- ordered Ge0.25Si0.75 (P3m1, trigonal), at 1 GPa: PBEsol (remark: doubtful: the gap is so narrow that the bands may be inverted) electron effective mass 0.27 m_e
- TaNbV2O10 (Amm2), +3% biaxial strain in the (001) plane: PBE (remark: doubtful) electron effective mass 1.28 m_e
- cotunnite (lead(II) chloride): WC (remark: doubtful: the k-points may have missed a band edge, or a crossing of bands) electron effective mass 0.74 m_e
- HgInGaTe4 (Aem2): PBEsol (remark: doubtful: the gap is so narrow that the bands may be inverted) electron effective mass 0.06 m_e
- SrIn2TiO6 (R32): PBEsol electron effective mass 1.03 m_e
- Mg2Cd3HgTe6 (Cm, monoclinic), +1% biaxial strain in the (100) plane: PBE electron effective mass 0.08 m_e
- CuMnO2 (P-1), at 2.5 GPa: LDA+U electron effective mass 1.01 m_e
- Al3PAs2 (I-4m2, tetragonal): PBE+D3(BJ) (remark: doubtful) electron effective mass 0.33 m_e
- YScInN3 (P3m1, trigonal): PBEsol electron effective mass 0.47 m_e
- Ca2In2O5 (Ima2, orthorhombic), -1% biaxial strain in the (001) plane: PBE electron effective mass 0.33 m_e
- ordered MoS0.25Se1.75 (Pm, monoclinic): r²SCAN+D3(BJ) (remark: doubtful) electron effective mass 0.64 m_e
- Pb5SSe2Te2 (R3m), +2.4% biaxial strain in the (0001) plane, other dimensions held: optB88-vdW electron effective mass 0.15 m_e